Calculated properties

thermal ALD of Mo on Mo(110) from Mo(PhMe)2, then NH3, then H2 (doses: 10 Pa for 2 s then 100 Pa for 10 s then 100 Pa for 10 s, with 5 s purges) was studied in a mean-field microkinetic model on rev-vdW-DF2 (worse than guessing on published processes) (remark: this model missed its lab check; the model has no sink for the precursor's carbon, so any that stays limits growth; no growth of Mo, with solid MoC favoured; that may be false, as this functional puts deposition too far uphill; the lack of growth may be false, as a ligand can't leave in the model), where its net Mo growth per cycle (100 °C) equals 0.00 atoms/nm².